Formula; Symmetry; Theory; Remark; Result
Ba₂AgCuAl₆; R3̄m, rhombohedral; rev-vdW-DF2; -; density of states within about 0.2 eV of the Fermi level 0.344 states/eV per atom
Y₄In₂O; I4/mmm, tetragonal; DFT (LDA); doubtful: the average over energy may be far from the value at the Fermi level itself, and can even change the other way; density of states within about 0.2 eV of the Fermi level 0.547 states/eV per atom
AgCuZnAl; P4mm, tetragonal; DFT (LDA); -; "density of states within about 0.2 eV of the Fermi level 0.190 states/eV per atom; mean Fermi velocity 11.20 10⁵ m/s"
Ti₆N; P3̄1m, trigonal; WC; -; density of states within about 0.2 eV of the Fermi level 0.896 states/eV per atom